First-principles data

We ran rev-vdW-DF2 on CoNiSi₂ in Pmn2₁ ((100) in-plane biaxial strain of +3%) and found that its density of states within about 0.2 eV of the Fermi energy is 0.382 states/eV per atom. When Pb₂HfTiO₆ in Pmm2 ((001) in-plane biaxial strain of +1.6%, no out-of-plane cell relaxation) is calculated with DFT-PBE (remark: without LO-TO splitting), the ω_max(Γ) is 692 cm⁻¹.